A surface Ni atom (bonded to 4 Si, and to N of the adsorbate; 0.1 Å above the adsorbate-free surface's top heavy atom) beside intact adsorbed benzotriazole on bare NiSi (010) substrate (Pnma axes, b < a, c) (at a coverage of 0.89/nm²) was studied in r2SCAN ΔSCF on r2SCAN+rVV10 geometries (remark: its lab check passed, but had no case like this; the thin slab distorts; the surface is metastable, as it has a lower form), where its binding energy offset of the nickel 2p3/2 photoemission peak from the substrate's own peak equals -0.83 eV, its initial-state Ni 2p3/2 chemical shift referenced to the substrate signal equals -0.78 eV and its final-state contribution to the Ni 2p3/2 core-level shift relative to the substrate peak equals -0.05 eV.